* Sc6AsP2Te3 (C2/m): r2SCAN meta-GGA elastic constant (C44) 63.7 GPa, elastic constant (C55) 63.6 GPa, elastic constant (C66) 55.9 GPa, elastic constant (C15) -16.1 GPa, elastic constant (C25) 15.9 GPa, elastic constant (C35) -0.1 GPa
* Cs3(NH3)4F3 (I-43d): r2SCAN meta-GGA shear modulus 9.1 GPa, Young's modulus 24.1 GPa, Poisson ratio 0.33, density 3.21 g/cm³, hydrostatic bulk modulus 23.9 GPa, universal anisotropy index 0.00
* ordered Mg2Sn0.5Ge0.5 (P4/mmm): HSE06 hybrid DFT calculated least direct gap 0.29 eV, calculated band gap with spin-orbit coupling 0.17 eV, calculated least direct gap with spin-orbit coupling 0.17 eV
* Zr5Sb3N (P63/mcm): r2SCAN meta-GGA reflectance (450 nm) 49 %, reflectance (550 nm) 49 %, reflectance (633 nm) 54 %, reflectance (650 nm) 55 %
* Li4Ba3Bi4 (Immm): r²SCAN+rVV10 states at Fermi level with spin-orbit coupling 0.16 per eV per atom
* K4Sn3Se8 (Ccce), 119Sn Mössbauer spectroscopy: r²SCAN+rVV10 mean isomer shift against CaSnO3 or SnO2 1.61 mm/s
* Cs2ScGaS4 (Fddd): r²SCAN+rVV10 shifted to the HSE06 gap refractive index at long wavelengths 1.98, electronic permittivity 3.91, refractive index at 589 nm 2.05, birefringence at long wavelengths 0.113, birefringence at 589 nm 0.131, Abbe number 20
* Ba6As2O (P21/c): r²SCAN+rVV10 volume 37 Å³ per atom